Calculated properties

[r²SCAN] Nb2Fe3Ge (R-3m, rhombohedral): D(E_F) = 1.02 per eV per atom
[r²SCAN] BaPt2InGa (P4/nmm): calculated E_gap = 0.00 eV
[r²SCAN] YCu4Ga (Cmmm): nearest-neighbour Cu–Cu distance = 2.51 angstrom, first-neighbor distance r(Cu–Ga) = 2.51 angstrom, first-neighbor distance r(Y–Cu) = 2.87 angstrom
[r²SCAN] Mg2Ag7ZnSb2 (Cmmm, orthorhombic): spectral position of the reflectivity minimum = 460 nm, reflectance R(λ_dip) = 51 %